Calculated properties

the reaction SiCl3I* → SiCl2I* + Cl* on Mo/Si-terminated tetragonal MoSi2(110) was studied in r2SCAN+rVV10//rev-vdW-DF2 (remark: the same calculation in rev-vdW-DF2 missed its lab check; the barrier may be too low, as DFT didn't follow the whole path), where its activation energy from the adsorbed reactant equals 0.31 eV and its transition-state energy referenced to the vapor-phase reactant equals -1.82 eV.

A neutral Te atom on Si's site in Br/Si(001)-(2×1) (surface supercell of 2.36 nm²) was studied in HSE06-D3(BJ)//r2SCAN+rVV10 (remark: r2SCAN+rVV10 missed its lab check; its electronic state is in doubt), where its segregation energy from the 9th atomic layer to the surface layer, with the displaced Br of that site given off as ½ Br2, negative if favorable equals -0.35 eV.